Computed values

optB88-vdW predicts that L10 AuCu (-2.4% strain applied along the [001] axis) (remark: doubtful) has a mean magnitude of the group velocity on the Fermi surface of 9.434 10⁵ m/s.
r2SCAN-L predicts that NbZn (P2_1/m) (at the lattice parameters of MoZn) (remark: doubtful) has a mean magnitude of the group velocity on the Fermi surface of 3.553 10⁵ m/s.
DFT (r2SCAN) predicts that PdAgZn (I4mm) (remark: doubtful) has a mean magnitude of the group velocity on the Fermi surface of 9.456 10⁵ m/s.
WC gives InGa (P4/mmm) (at the lattice parameters of InSn) (remark: doubtful) a mean magnitude of the group velocity on the Fermi surface of 12.01 10⁵ m/s.
BLYP predicts that MgScPdSn (F-43m) (remark: doubtful) has a mean magnitude of the group velocity on the Fermi surface of 5.321 10⁵ m/s.
DFT (LDA) predicts that ZrAuLi (I4mm) (at the lattice parameters of ZrAuCu) has a mean magnitude of the group velocity on the Fermi surface of 2.054 10⁵ m/s.
DFT (LDA) predicts that Au2InSn (R3m) (remark: doubtful) has a mean magnitude of the group velocity on the Fermi surface of 10.26 10⁵ m/s.
DFT (r2SCAN) gives CaPtLi2 (P4/mmm) (remark: doubtful) a mean magnitude of the group velocity on the Fermi surface of 5.277 10⁵ m/s.
MS-PBEl predicts that Y2RhNi (P4/mmm) has a mean magnitude of the group velocity on the Fermi surface of 4.969 10⁵ m/s.
HISS predicts that AgSn (Cmcm) (remark: doubtful) has a mean magnitude of the group velocity on the Fermi surface of 11.06 10⁵ m/s.
SCAN+rVV10 predicts that ZrZnAl2 (P4/mmm) (remark: doubtful) has a mean magnitude of the group velocity on the Fermi surface of 8.468 10⁵ m/s.
mBEEF predicts that Pd2GeSi (P4mm) (remark: doubtful) has a mean magnitude of the group velocity on the Fermi surface of 7.472 10⁵ m/s.